DFT results

We ran optB88-vdW on SnZn3Se3Te in R3m and found that its density of states within about 0.2 eV of the Fermi level is 0.182 states/eV per atom. We ran mTASK on Au2Zn in I4/mmm, no. 139 and found that its density of states within about 0.2 eV of the Fermi level is 0.221 states/eV per atom and its mean Fermi velocity is 13.46 10⁵ m/s. We ran DFT (r2SCAN) on Nb5Ru in P4/mmm, no. 123 ([100] axis strained uniaxially by +1.6%) and found that its density of states within about 0.2 eV of the Fermi level is 0.759 states/eV per atom, its energy relative to the unstrained cell is 2.275 meV/atom and its uniaxial stress, positive in tension is 2.857 GPa. When Au2CaMgSn in I-4m2, no. 119 (in the SrMgAu2Sn lattice) is calculated with hybrid DFT (HSE06), the density of states within about 0.2 eV of the Fermi level is 0.436 states/eV per atom. When InMg2 in I4/mmm, no. 139 is calculated with rev-vdW-DF2 (remark: doubtful), the density of states within about 0.2 eV of the Fermi level is 0.390 states/eV per atom. When C4HfScTi2 in P2/m, no. 10 is calculated with DFT-PBEsol, the density of states within about 0.2 eV of the Fermi level is 0.275 states/eV per atom, the shear modulus (Hill average) is 156.4 GPa, the Young's modulus (Hill average) is 383.3 GPa, the Poisson's ratio (Hill average) is 0.225, the longitudinal speed of sound in a polycrystal is 7.988 km/s and the transverse speed of sound in a polycrystal is 4.757 km/s. We ran HSEsol+SOC on ordered MgHf0.5Zr0.5Au2 in P4/mmm, no. 123 and found that its density of states within about 0.2 eV of the Fermi level is 0.420 states/eV per atom. When AtO2Sb in Cmcm, no. 63 ((001) biaxial strain, ε = -2%) is calculated with r²SCAN+D3(BJ), the density of states within about 0.2 eV of the Fermi level is 0.264 states/eV per atom, the energy relative to the unstrained cell is 10.15 meV/atom and the mean in-plane stress, positive in tension is -4.204 GPa. We ran MS-PBEl on CoNiGeSi in Pmn21 (remark: doubtful) and found that its density of states within about 0.2 eV of the Fermi level is 0.303 states/eV per atom. We ran r²SCAN+rVV10+SOC on HfSb2 in P4/nmm, no. 129 (+2.25% shear deformation between [110] and [001]) and found that its density of states within about 0.2 eV of the Fermi level is 0.333 states/eV per atom, its energy relative to the unstrained cell is 1.086 meV/atom and its shear stress is 0.635 GPa. When Cu2NiSc3 in Cmmm, no. 65 ((001) biaxial strain, ε = -1.5%) is calculated with vdW-DF3-opt2, the density of states within about 0.2 eV of the Fermi level is 0.696 states/eV per atom. We ran DFT-PBEsol on NbNi2Si2 in P4/mbm, no. 127 and found that its density of states within about 0.2 eV of the Fermi level is 0.613 states/eV per atom, its shear modulus (Hill average) is 90.89 GPa, its Young's modulus (Hill average) is 238.0 GPa, its elastic constant C11 is 387.7 GPa, its elastic constant C12 is 140.2 GPa and its elastic constant C13 is 121.0 GPa. When Cu4MnSe4 in I-42m (at 8 GPa) is calculated with DFT (r2SCAN), the density of states within about 0.2 eV of the Fermi level is 0.403 states/eV per atom, the spin polarisation near the Fermi level is 46.92 % and the largest spin moment on one atom is 3.739 μB. When AuNa in Cmcm, no. 63 is calculated with WC, the density of states within about 0.2 eV of the Fermi level is 0.247 states/eV per atom and the mean Fermi velocity is 10.76 10⁵ m/s. When Ag2SrY in P4/mmm, no. 123 (in the SrCaAg2 lattice) is calculated with HSEsol (remark: doubtful: the average over energy may be far from the value at the Fermi level itself, and can even change the other way), the density of states within about 0.2 eV of the Fermi level is 0.688 states/eV per atom. We ran DFT-PBEsol on Cu3S4Zr in P-43m, no. 215 (in the TiCu3S4 lattice) (remark: doubtful: the average over energy may be far from the value at the Fermi level itself, and can even change the other way) and found that its density of states within about 0.2 eV of the Fermi level is 0.882 states/eV per atom. When ordered Hf0.5Ti0.5Zn in P4mm, no. 99 (in the HfTiAg2 lattice) is calculated with hybrid DFT (HSE06), the density of states within about 0.2 eV of the Fermi level is 0.401 states/eV per atom and the mean Fermi velocity is 4.982 10⁵ m/s. We ran WC on Ag2Cu3Ta in P4mm, no. 99 and found that its density of states within about 0.2 eV of the Fermi level is 0.501 states/eV per atom. We ran WC on AuMgZn2 in I-4m2, no. 119 and found that its density of states within about 0.2 eV of the Fermi level is 0.244 states/eV per atom and its mean Fermi velocity is 10.71 10⁵ m/s. When PdAuZn in I4mm (+2.25% biaxial strain in the (001) plane, other dimensions held) is calculated with hybrid DFT (HSE06), the density of states within about 0.2 eV of the Fermi level is 0.290 states/eV per atom, the mean Fermi velocity is 9.809 10⁵ m/s, the energy relative to the unstrained cell is 13.00 meV/atom and the mean in-plane stress, positive in tension is 5.662 GPa. We ran r²SCAN+SOC on AlIrW6 in Pm-3, no. 200 and found that its density of states within about 0.2 eV of the Fermi level is 0.702 states/eV per atom. When CdHgMgMnO4 in Cm, no. 8 is calculated with DFT (r2SCAN) (remark: not the ground state), the density of states within about 0.2 eV of the Fermi level is 0.134 states/eV per atom, the spin polarisation near the Fermi level is 58.26 % and the largest spin moment on one atom is 3.975 μB. We ran r²SCAN+rVV10 on W3S2Se4 in P3m1 (remark: doubtful) and found that its density of states within about 0.2 eV of the Fermi level is 0.350 states/eV per atom. When F6LiTc in Fm-3m, no. 225 is calculated with rVV10, the density of states within about 0.2 eV of the Fermi level is 1.667 states/eV per atom. When Pd2Si in P4/nmm is calculated with r²SCAN+SOC, the density of states within about 0.2 eV of the Fermi level is 0.128 states/eV per atom. When BaRu2Sn2 in I4/mmm, no. 139 is calculated with hybrid DFT (HSE06), the density of states within about 0.2 eV of the Fermi level is 0.147 states/eV per atom. When ordered PbSi0.25Ge0.75 in P3m1, no. 156 is calculated with DFT (r2SCAN), the density of states within about 0.2 eV of the Fermi level is 0.139 states/eV per atom. We ran DFT-PBEsol on Ga2GeMn2 in P-3m1, no. 164 and found that its density of states within about 0.2 eV of the Fermi level is 0.617 states/eV per atom, its spin polarisation near the Fermi level is 32.83 %, its shear modulus (Hill average) is 61.21 GPa, its Young's modulus (Hill average) is 157.4 GPa, its elastic constant C11 is 210.3 GPa and its elastic constant C12 is 112.2 GPa. We ran BLYP+SOC on RuSi2 in I4/mcm, no. 140 (in the CoSi2 lattice) and found that its density of states within about 0.2 eV of the Fermi level is 0.552 states/eV per atom. When CHf2N3Ta2 in Cmmm, no. 65 (in the Hf2Zr2CN3 lattice) is calculated with DFT (r2SCAN), the density of states within about 0.2 eV of the Fermi level is 0.287 states/eV per atom. We ran DFT (r2SCAN) on beta-BMo ((010) biaxial strain, ε = +0.5%) and found that its density of states within about 0.2 eV of the Fermi level is 0.423 states/eV per atom, its mean Fermi velocity is 6.068 10⁵ m/s, its energy relative to the unstrained cell is 0.966 meV/atom and its mean in-plane stress, positive in tension is 2.864 GPa. We ran r²SCAN+rVV10 on S3TeWZr in P3m1, no. 156 and found that its density of states within about 0.2 eV of the Fermi level is 0.452 states/eV per atom.